ordered Ba<sub>0.5</sub>Sr<sub>0.25</sub>Ca<sub>0.25</sub> [P4mm], barium-site magnesium (Mg<sub>Ba</sub>) (next to 8 Ba, 4 Ca and 2 Sr), 1 in 16 | BEEF-vdW | density of electronic states g(E) within roughly 0.4 eV on either side of the Fermi level 1.449 states/eV per atom
iron(II,III) oxide [Fd-3m], iron-site zirconium (Zr<sub>Fe</sub>) (4-fold site), 16.7% Zr | r²SCAN | density of electronic states g(E) within roughly 0.4 eV on either side of the Fermi level 0.515 states/eV per atom | spin polarization near the Fermi level -100 % | total magnetic moment per cell 22 Bohr magnetons | largest local magnetic moment (spin contribution) 3.805 Bohr magnetons
CaLaPdCu [Pm] | GGA-PBEsol | density of electronic states g(E) within roughly 0.4 eV on either side of the Fermi level 0.678 states/eV per atom | G<sub>H</sub> 21.15 GPa | aggregate Young's modulus Y (VRH) 56.34 GPa | Poisson's ratio (Voigt–Reuss–Hill average) 0.332 | longitudinal sound velocity v<sub>l</sub> (polycrystalline) 3.695 km s⁻¹ | polycrystalline shear wave velocity 1.855 km s⁻¹
CoAl2 [P4/mmm], neutral Co interstitial, 24-atom cell | WC | density of electronic states g(E) within roughly 0.4 eV on either side of the Fermi level 0.453 states/eV per atom
TaIr<sub>2</sub>Cu [P4/mmm], neutral tantalum on the copper site (Ta<sub>Cu</sub>), 32-atom cell | rev-vdW-DF2 | density of electronic states g(E) within roughly 0.4 eV on either side of the Fermi level 0.424 states/eV per atom
Mg<sub>7</sub>In<sub>2</sub> [P-31m] | WC | density of electronic states g(E) within roughly 0.4 eV on either side of the Fermi level 0.396 states/eV per atom
Ta<sub>2</sub>Mo [P-3m1] | HSE12 | density of electronic states g(E) within roughly 0.4 eV on either side of the Fermi level 0.733 states/eV per atom
copper(I) hexafluoroantimonate [Fm-3m], neutral fluorine-site vacancy (V<sub>F</sub>), 32-atom cell | GGA-PBEsol | density of electronic states g(E) within roughly 0.4 eV on either side of the Fermi level 0.267 states/eV per atom | spin polarization near the Fermi level -48.85 % | total magnetic moment per cell 1 Bohr magnetons | largest local magnetic moment (spin contribution) 0.357 Bohr magnetons
ZrPdAl<sub>5</sub> [P4/mmm], aluminum-site zinc (Zn<sub>Al</sub>) (11-fold site), 1 in 20 | HSE03 | density of electronic states g(E) within roughly 0.4 eV on either side of the Fermi level 0.318 states/eV per atom
Mg<sub>3</sub>RhZn<sub>8</sub> [R3m] | LAK (remark: doubtful) | density of electronic states g(E) within roughly 0.4 eV on either side of the Fermi level 0.204 states/eV per atom
Hf<sub>3</sub>ZrTi<sub>2</sub>N<sub>6</sub> [P1], neutral hafnium-site vacancy (V<sub>Hf</sub>) (site 2 of 3), 36-atom cell | HSE | density of electronic states g(E) within roughly 0.4 eV on either side of the Fermi level 0.239 states/eV per atom
Pt<sub>2</sub>PdAl [Fmmm], neutral platinum-site vacancy (V<sub>Pt</sub>) (12-fold site), 32-atom cell | GGA-PBEsol | density of electronic states g(E) within roughly 0.4 eV on either side of the Fermi level 0.586 states/eV per atom
BaCuAlSi<sub>2</sub> [I-4m2], silicon-site tin (Sn<sub>Si</sub>), 1 in 10 | LDA | density of electronic states g(E) within roughly 0.4 eV on either side of the Fermi level 0.285 states/eV per atom
VSnS<sub>2</sub>Se<sub>2</sub> [Cm] | LDA | density of electronic states g(E) within roughly 0.4 eV on either side of the Fermi level 0.574 states/eV per atom | spin polarization near the Fermi level 49.63 % | largest local magnetic moment (spin contribution) 1.080 Bohr magnetons
ordered Ti<sub>3</sub>Mo<sub>0.5</sub>W<sub>0.5</sub>Si<sub>4</sub> [Cmmm] | LDA | density of electronic states g(E) within roughly 0.4 eV on either side of the Fermi level 0.629 states/eV per atom
TaMoCo<sub>3</sub>Al<sub>7</sub> [P1], aluminum-site silicon (Si<sub>Al</sub>) (next to 10 Al, 1 Mo and 1 Ta), 1 in 21 | GGA-PBEsol | density of electronic states g(E) within roughly 0.4 eV on either side of the Fermi level 0.718 states/eV per atom
Nb<sub>5</sub>Se<sub>4</sub> [I4/m], niobium-site hafnium (Hf<sub>Nb</sub>) (12-fold site), 1 in 15 | MS-B86bl | density of electronic states g(E) within roughly 0.4 eV on either side of the Fermi level 0.539 states/eV per atom
USiS [P4/nmm] | LDA | density of electronic states g(E) within roughly 0.4 eV on either side of the Fermi level 1.696 states/eV per atom | spin polarization near the Fermi level 45.05 % | largest local magnetic moment (spin contribution) 1.282 Bohr magnetons
Hf<sub>5</sub>IrNi<sub>2</sub> [Fmmm], neutral nickel on the hafnium site (Ni<sub>Hf</sub>) (15-fold site), 32-atom cell | HSE | density of electronic states g(E) within roughly 0.4 eV on either side of the Fermi level 0.650 states/eV per atom
PtTe [R-3m] | LDA | density of electronic states g(E) within roughly 0.4 eV on either side of the Fermi level 0.453 states/eV per atom
Mg<sub>14</sub>GaSn [P-6m2] | LDA | density of electronic states g(E) within roughly 0.4 eV on either side of the Fermi level 0.374 states/eV per atom
Ta4Se7S [Cm] | rVV10 | density of electronic states g(E) within roughly 0.4 eV on either side of the Fermi level 0.516 states/eV per atom | formation energy referenced to the R-3m phases of TaS<sub>2</sub> and TaSe<sub>2</sub> 0.670 meV atom⁻¹
Sc2TeSe [R3m], P substituting for Te, 1 in 7 | r²SCAN+SOC | density of electronic states g(E) within roughly 0.4 eV on either side of the Fermi level 0.404 states/eV per atom
Cr3CAs [Cmcm] | HSE (remark: not the ground state) | density of electronic states g(E) within roughly 0.4 eV on either side of the Fermi level 0.358 states/eV per atom | spin polarization near the Fermi level -10.39 % | largest local magnetic moment (spin contribution) 2.170 Bohr magnetons